Calculated properties

Task: estimate the DFT (r2SCAN) result for Ba3GeI2 (C2/m, monoclinic).
Answer: bulk modulus 20 GPa

Task: estimate the DFT (r2SCAN) result for the (0001) surface of pentavanadium octasulfide (V5S8) (P6_3/mmc, hexagonal).
Answer: work function 4.19 eV

Task: estimate the DFT (r2SCAN) result for lutetium zirconium nitride (Lu6Zr13N20) (I4/m, tetragonal).
Answer: energy of formation -1.96 eV/atom

Q: What does DFT (r2SCAN) give for the (001) surface of ruthenium silicide (Ru5Si4) (Pnma, orthorhombic)?
A: The surface energy is 2.34 J/m2.